DFT results

Formula  Space group  System  Theory  Remark  Result
InGaZnO4  P2/m  Ga on Zn's site next to Li on Zn's site, Ga and Zn ordered in rows, charge 0, atom: Li with 5 O at 1.93 to 2.46 Å, part of the defect  r2SCAN ΔSCF  such values missed their lab check, which had only other elements  Li 1s core-level shift with respect to Li_Zn in the -1 charge state 0.41 eV; initial-state term of ΔEB(Li 1s) (reference: Li on the Zn site, defect charge -1) 0.41 eV; final-state contribution to the Li 1s core-level shift relative to Li on the Zn site in charge state -1 0.00 eV
wurtzite ZnO  -  Li-F pair (Li_Zn–F_O), charge 0, atom: Li with 3 O at 1.92 to 1.93 Å and 1 F at 2.12 Å, part of the defect  HSE06 ΔSCF on r2SCAN geometries  such values missed their lab check, which had only other elements  Li 1s core-level shift with respect to Li_Zn in the -1 charge state 0.95 eV